r2SCAN meta-GGA predicts that KSrNbTcO$_6$ (#99) has a max. atomic moment of 1.44 μ_B, a magnetization of 0.00 T, an absolute DOS spin polarization at E$_F$ of 0.0 % and a min(E$_{non}$-FM) − E$_{FM}$ of -384 meV per magnetic atom.
r2SCAN meta-GGA predicts that La2Cd3Pb3 (Pmmm) has a ΔE$_f$ of -0.49 eV per atom.
r2SCAN meta-GGA predicts that Hf2AlN MAX phase (P63/mmc) has a theoretical energy band gap of 0.00 eV.
HSE06 hybrid DFT gives BiZnO$_2$Cl (#99) a theoretical energy band gap of 3.27 eV.
r2SCAN meta-GGA gives LaRh3Ge2 (Imma) a magnetization M of 0.00 Bohr magnetons per atom.
r2SCAN meta-GGA gives CsMn$_4$N$_3$ (#123) a ΔE$_f$ of -0.35 eV per atom.
DFT (PBE) predicts that CuMn2ScSe4 (P42/nmc) has a max. atomic moment of 3.71 μ_B, a magnetization of 0.00 T and a min(E$_{non}$-FM) − E$_{FM}$ of -614 meV per magnetic atom.
r2SCAN+rVV10 predicts that ordered CsSr$_{0.5}$Ca$_{0.5}$Br$_3$ (#225) has an atomic volume of 38.6 Å³/atom.